With ωB97M-V//ωB97X-D3(BJ), we obtain for the gas-phase abstraction Ir(cod)Cp + CH3 → Ir(cyclo[CH2CH2CHCHCH2CHCHCH])Cp + CH4 (cod: 1,5-cyclooctadiene) (remark: this method missed its lab check on transition metals' reaction enthalpies) a ΔH_rxn at 298 K of -54.3 kJ/mol, a reaction Gibbs energy ΔrG at 100 °C and 1 bar of -55.4 kJ/mol, a reaction Gibbs energy ΔrG at 200 °C and 1 bar of -55.6 kJ/mol, a reaction Gibbs energy ΔrG at 300 °C and 1 bar of -55.8 kJ/mol and a reaction Gibbs energy ΔrG at 400 °C and 1 bar of -56.0 kJ/mol. Calculations on the gas-phase abstraction reaction of Pt(CH3)2(CO)2 with CH3 to give Pt(CH2)(CH3)(CO)2 and CH4 with PBE0-D3(BJ)//ωB97X-D3(BJ) (remark: the same calculation in ωB97M-V missed its lab check on transition metals' reaction enthalpies) yield a ΔH_rxn at 298 K of -32.0 kJ/mol. Calculations on the reaction of Ta(CH3)3Cl2 with N2H4 to form Ta(NH2NH)(CH3)2Cl2 and CH4 in the gas phase with r2SCAN-D4//ωB97X-D3(BJ) (remark: the same calculation in ωB97M-V missed its lab check on transition metals' reaction enthalpies) yield a ΔH_rxn at 298 K of -159.7 kJ/mol. Calculations on the gas-phase oxidative addition Rh(hfac)(CO)2 + N2H4 → Rh(hfac)(NH2)2(CO)2 (hfac: hexafluoroacetylacetonate) with r2SCAN-D4//ωB97X-D3(BJ) (remark: the same calculation in ωB97M-V missed its lab check on transition metals' reaction enthalpies; a species has a lower, rearranged form) yield a ΔH_rxn at 298 K of -6.0 kJ/mol. Calculations on the gas-phase addition Mo((CH3)3CN)2(N(CH3)2)2 + CH3OH → Mo((CH3)3CNH)((CH3)3CN)(N(CH3)2)2(CH3O) with ωB97M-V//ωB97X-D3(BJ) (remark: not checked against measurements) yield a ΔH_rxn at 298 K of -25.7 kJ/mol, a reaction Gibbs energy ΔrG at 100 °C and 1 bar of 53.3 kJ/mol, a reaction Gibbs energy ΔrG at 200 °C and 1 bar of 73.1 kJ/mol, a reaction Gibbs energy ΔrG at 300 °C and 1 bar of 92.5 kJ/mol and a reaction Gibbs energy ΔrG at 400 °C and 1 bar of 111.5 kJ/mol. Calculations on gas-phase ligand exchange between VCl4 and SiH2I2 to form VCl3I and SiH2ClI with ωB97M-V//ωB97X-D3(BJ) (remark: not checked against measurements) yield a ΔH_rxn at 298 K of -9.5 kJ/mol, a reaction Gibbs energy ΔrG at 100 °C and 1 bar of -15.5 kJ/mol, a reaction Gibbs energy ΔrG at 200 °C and 1 bar of -17.0 kJ/mol, a reaction Gibbs energy ΔrG at 300 °C and 1 bar of -18.4 kJ/mol and a reaction Gibbs energy ΔrG at 400 °C and 1 bar of -19.8 kJ/mol. With r2SCAN-D4//ωB97X-D3(BJ), we obtain for the reaction of MoH2Cl3 with H2 to form MoH3Cl2 and HCl in the gas phase (remark: the same calculation in ωB97M-V missed its lab check on transition metals' reaction enthalpies) a ΔH_rxn at 298 K of 98.3 kJ/mol. Calculations on gas-phase ligand exchange between Ga(CH3)3 and GeH4 to form GaH(CH3)2 and GeH3CH3 with PBE0-D3(BJ)//ωB97X-D3(BJ) (remark: not checked against measurements) yield a ΔH_rxn at 298 K of 4.4 kJ/mol. Calculations on the reaction of Ti(NH2)F3 with NH3 to form Ti(NH2)2F2 and HF in the gas phase with ωB97M-V//ωB97X-D3(BJ) (remark: this method missed its lab check on transition metals' reaction enthalpies) yield a ΔH_rxn at 298 K of 98.2 kJ/mol, a reaction Gibbs energy ΔrG at 100 °C and 1 bar of 100.8 kJ/mol, a reaction Gibbs energy ΔrG at 200 °C and 1 bar of 100.9 kJ/mol, a reaction Gibbs energy ΔrG at 300 °C and 1 bar of 100.7 kJ/mol and a reaction Gibbs energy ΔrG at 400 °C and 1 bar of 100.3 kJ/mol. With PBE0-D3(BJ)//ωB97X-D3(BJ), we obtain for the gas-phase insertion RuCl4 + SiH2 → Ru(SiH2Cl)Cl3 (remark: the same calculation in ωB97M-V missed its lab check on transition metals' reaction enthalpies; a ground state's spin is unsure) a ΔH_rxn at 298 K of -384.5 kJ/mol. With ωB97M-V//ωB97X-D3(BJ), we obtain for the gas-phase oxidative addition IrCp(CO) + GeH4 → IrH(GeH3)Cp(CO) (remark: this method missed its lab check on transition metals' reaction enthalpies; strong spin-orbit coupling is left out) a ΔH_rxn at 298 K of -289.4 kJ/mol, a reaction Gibbs energy ΔrG at 100 °C and 1 bar of -230.1 kJ/mol, a reaction Gibbs energy ΔrG at 200 °C and 1 bar of -213.7 kJ/mol, a reaction Gibbs energy ΔrG at 300 °C and 1 bar of -197.4 kJ/mol and a reaction Gibbs energy ΔrG at 400 °C and 1 bar of -181.2 kJ/mol. With PW6B95-D3(BJ)//ωB97X-D3(BJ) (ωB97X-V for some structures), we obtain for the reaction of WBr5 with HCOOH to form W(HCOO)Br4 and HBr in the gas phase (remark: the same calculation in ωB97M-V missed its lab check on transition metals' reaction enthalpies; strong spin-orbit coupling is left out) a ΔH_rxn at 298 K of -8.3 kJ/mol. Calculations on the gas-phase protolysis AlH(CH3O)(CH3) + CH3OH → AlH(CH3O)2 + CH4 with PW6B95-D3(BJ)//ωB97X-D3(BJ) yield a ΔH_rxn at 298 K of -138.0 kJ/mol. Calculations on the gas-phase reaction Ru(cyclo[CHCHCHCHN])(EtCp) + SiH(OSiH3)3 → RuH(cyclo[CHCHCHCHN]) + Si(OSiH3)3(cyclo[C(CH2CH3)CHCHCHCH]) (second reactant: a molecular model of a hydride; surface modeled: silica) with PBE0-D3(BJ)//ωB97X-D3(BJ) (remark: not checked against measurements) yield a ΔH_rxn at 298 K of 333.3 kJ/mol. With PBE0-D3(BJ)//ωB97X-D3(BJ), we obtain for the gas-phase protolysis RhH(PF3)4 + HCl → RhCl(PF3)4 + H2 (remark: the same calculation in ωB97M-V missed its lab check on transition metals' reaction enthalpies) a ΔH_rxn at 298 K of 14.5 kJ/mol. Calculations on the gas-phase oxidative addition NbHCp2 + N2H4 → NbH(NH2)2Cp2 with r2SCAN-D4//ωB97X-D3(BJ) (remark: the same calculation in ωB97M-V missed its lab check on transition metals' reaction enthalpies) yield a ΔH_rxn at 298 K of -212.0 kJ/mol.